crystal; symmetry; system; theory; static permittivity, as AMSET was given it; polar phonon's effective energy [meV]
NaInS2; R-3m, no. 166; -; phonons at Γ and the response to a field (r²SCAN+rVV10); 13.2; 38
Mg2CdZn2Te5; I-4m2; -; phonons at Γ and the response to a field (r²SCAN+rVV10); 9.1; 26
ordered MoTe1.5Se0.5; P3m1, no. 156; -; phonons at Γ and the response to a field (r²SCAN+rVV10); 16.1; 30
Ba4In6O13; Iba2, no. 45; -; phonons at Γ and the response to a field (r²SCAN); 17.3; 46
ordered Mg0.5Hg0.5Se; Pmn2_1, no. 31; -; phonons at Γ and the response to a field (r²SCAN+rVV10); 12.6; 17
Sb2S3; Pnma, no. 62; -; phonons at Γ and the response to a field (r²SCAN+rVV10); 68.1; 25
ScAlCO; P6_3mc, no. 186; -; phonons at Γ and the response to a field (r²SCAN); 19.1; 81
Ga2TeS2; I4_1md, no. 109; -; phonons at Γ and the response to a field (r²SCAN+rVV10); 8.6; 31
In4Se3S; Cm; temperature: 300, bands: hse06, carriers: electrons, doping: 19; phonons at Γ and the response to a field (r²SCAN+rVV10); 9.4; 29
LiCuV2O6; R3, no. 146; temperature: 300, bands: hse06, carriers: electrons, doping: 19; phonons at Γ and the response to a field (r²SCAN+U); 26.2; 57
Be2Sn2As3P; C2, no. 5; -; phonons at Γ and the response to a field (r²SCAN+rVV10); 12.9; 31
WTeSe; P-3m1, no. 164; -; phonons at Γ and the response to a field (r²SCAN+rVV10); 13.3; 24
calcium ferrite-type SrIn2O4; -; -; phonons at Γ and the response to a field (r²SCAN); 13.3; 63
M'-YTaO4; P2/c; -; phonons at Γ and the response to a field (r²SCAN); 15.9; 70
Ca4PBr5; C2/m, no. 12; -; phonons at Γ and the response to a field (r²SCAN); 7.3; 29
TiGe2O6; C2/c, no. 15; -; phonons at Γ and the response to a field (r²SCAN+U); 10.5; 73
ordered In1.5Ga0.5O3; R3, no. 146; temperature: 900, bands: hse06, carriers: electrons, doping: 19; phonons at Γ and the response to a field (r²SCAN); 13.1; 70
Tl3AgTe2; P2_1/c, no. 14; -; phonons at Γ and the response to a field (r²SCAN+rVV10); 35.0; 12
ordered Mg0.75Zn0.25Se; Pmn2_1, no. 31; temperature: 900, bands: hse06, carriers: holes, doping: 19; phonons at Γ and the response to a field (r²SCAN+rVV10); 7.3; 38
WTeS; P-3m1, no. 164; -; phonons at Γ and the response to a field (r²SCAN+rVV10); 13.2; 21
ordered CdTe0.5S0.5; P3m1, no. 156; -; phonons at Γ and the response to a field (r²SCAN+rVV10); 10.2; 28
NaCl-type SrSe; -; -; phonons at Γ and the response to a field (r²SCAN+rVV10); 10.2; 26
half-Heusler ScNiBi; -; -; phonons at Γ and the response to a field (r²SCAN+rVV10); 23.1; 29
Al2CS; I-42d, no. 122; -; phonons at Γ and the response to a field (r²SCAN); 9.9; 71
CdIn2GeN4; Pmn2_1, no. 31; temperature: 300, bands: hse06, carriers: holes, doping: 19; phonons at Γ and the response to a field (r²SCAN); 12.5; 66
PbHfS3; Pnma, no. 62; temperature: 300, carriers: holes, doping: 19; phonons at Γ and the response to a field (r²SCAN+rVV10); 25.0; 26
KAs; P2_12_12_1, no. 19; -; phonons at Γ and the response to a field (r²SCAN); 10.4; 14